Computed values

- zirconium monosilicide/β-Ga₂O₃(001) contact: r2SCAN interface energy -1.54 J/m²
- face-centered cubic silver(100) on PuBr3-type dysprosium chloride (010): r2SCAN+rVV10 with HSE06 band edges (remark: this method failed a lab check: a barrier's change between two metals on one substrate; 4f levels left out) electron barrier 0.31 eV, hole barrier 4.48 eV